| Compound | Space group | System | Functional | Remark | Lowest zone-center optical phonon frequency (negative if imaginary) [1/cm] |
|---|---|---|---|---|---|
| Ni2Cu2Al | I4/mmm, No. 139 | - | SevenNet-l3i5 (machine-learned potential) | doubtful: it relaxed to a cell whose proportions differ from the given one's by over 8% | 139.1 |
| GeSn2N4 | P21/m, No. 11 | - | DFT (PBEsol) | - | 60.90 |
| Nb2CSi | Pmc21, No. 26 | - | PET-OMAD-S (machine-learned potential) | - | 41.45 |
| InGaSc2N4 | P3m1, No. 156 | same cell size and shape as InGaAl2N4 | DFT (PBE) | - | 42.87 |
| Ba3Zr2SnO9 | P4/mmm, No. 123 | - | rigid-ion Morse (force field) | - | 79.85 |
| InGaY2N4 | P-42m, No. 111 | - | PET-OMAD-S+D3(BJ) (machine-learned potential) | - | 121.4 |
| As2Se3 | C2/m | -1% biaxial strain in the (100) plane | PET-OMat-S+D3(BJ) (machine-learned potential) | - | 56.77 |
| zinc-blende aluminum arsenide | F-43m, No. 216 | under biaxial strain of +1% in the (001) plane | GFN1-xTB (tight binding) | - | 331.6 |
| Ca6CoPdTi2O12 | R32, No. 155 | - | SevenNet-l3i5 (machine-learned potential) | - | -126.5 |
| ordered Sn0.5Si0.5O2 | Cmmm, No. 65 | under biaxial strain of +2.4% in the (010) plane | DFT (PBEsol) | - | 167.7 |
| ordered Sr5Ge1.5Si1.5 | F222, No. 22 | - | PET-OMAD-S (machine-learned potential) | - | 16.64 |
| MgCd3Te4 | Amm2 | - | DFT (PBE) | - | 26.77 |
| Y3Sc4GaN8 | Pmmm, No. 47 | - | r²SCAN+D3(BJ) | - | 16.04 |
| CuAl5 | P-3m1 | -3% uniaxial strain along [0001] | EAM (force field) | - | 26.81 |
| ordered AlAs0.5Sb0.5 | P3m1, No. 156 | - | r2SCAN meta-GGA | - | 37.09 |
| Hg6SSe4Te | P3m1, No. 156 | - | MACE-MPA-0 (machine-learned potential) | - | 16.04 |
| Y2ScInN4 | I-4m2 | - | DFT (PBEsol) | - | 56.91 |
| In2NAs | P-4m2 | - | DFT (PBE) | - | 69.38 |
| L12 ZrIr3 | Pm-3m | -0.5% biaxial strain in the (001) plane | DFT (PBE) | - | 134.8 |
| SrPd2Ga2 | I4/mmm, No. 139 | - | MACE-MPA-0 (machine-learned potential) | - | 64.92 |
| CaAgAs | P63/mmc, No. 194 | same cell size and shape as CaAuAs | DFT (PBEsol) | - | -36.80 |
| beta-tin silicon | I41/amd, No. 141 | - | DFT (PBEsol) | - | 124.3 |
| InAlAsSb | P3m1, No. 156 | - | PBE+D3(BJ) | - | 37.95 |
| InBN2 | R3m, No. 160 | - | DFT (PBEsol) | - | 160.2 |